Computed values

At the RPBE+D3 level, barium chloride (P-3m1) (remark: doubtful: it includes the strain energy of another functional's geometry) shows an energy per atom referenced to the Pnma structure of 112.7 meV atom⁻¹.